1. SiGe5Sb8 [No. 6]: MACE-MPA-0 (machine-learned potential) minimum optical phonon frequency ω_min at the Γ point (imaginary modes negative) 29.44 cm-1
2. Si2CGe [No. 156]: DFT-r2SCAN minimum optical phonon frequency ω_min at the Γ point (imaginary modes negative) 117.6 cm-1
3. SnCdSTe [No. 160]: DFT-PBE minimum optical phonon frequency ω_min at the Γ point (imaginary modes negative) 51.65 cm-1
4. HfSSe [No. 156], sheared by +4.5% between the [1-100] and [0001] axes: SevenNet-l3i5+D3(BJ) (machine-learned potential) minimum optical phonon frequency ω_min at the Γ point (imaginary modes negative) 113.1 cm-1
5. Ga2PSb [No. 115], biaxially strained by +3% in the (001) plane, cell otherwise fixed: PBE+D3(BJ) minimum optical phonon frequency ω_min at the Γ point (imaginary modes negative) 72.23 cm-1
6. ZrNbSi4 [No. 12]: SevenNet-0 (machine-learned potential) minimum optical phonon frequency ω_min at the Γ point (imaginary modes negative) 78.19 cm-1
7. MgCdZn2Se4 [No. 8]: MACE-MPA-0 (machine-learned potential) minimum optical phonon frequency ω_min at the Γ point (imaginary modes negative) 38.85 cm-1
8. CuAuTe2 [No. 166]: PET-OMat-S (machine-learned potential) minimum optical phonon frequency ω_min at the Γ point (imaginary modes negative) -57.24 cm-1
9. marcasite-type OsP2, under uniaxial strain of +2% in the [100] direction: DFT-PBEsol minimum optical phonon frequency ω_min at the Γ point (imaginary modes negative) 152.3 cm-1
10. hexagonal CdS: MACE-MPA-0 (machine-learned potential) minimum optical phonon frequency ω_min at the Γ point (imaginary modes negative) 40.02 cm-1
11. Pb2NbRuO6 [No. 123]: SevenNet-l3i5 (machine-learned potential) minimum optical phonon frequency ω_min at the Γ point (imaginary modes negative) -82.65 cm-1
12. CdHgZnS3 [No. 156]: MACE-MPA-0 (machine-learned potential) minimum optical phonon frequency ω_min at the Γ point (imaginary modes negative) 30.42 cm-1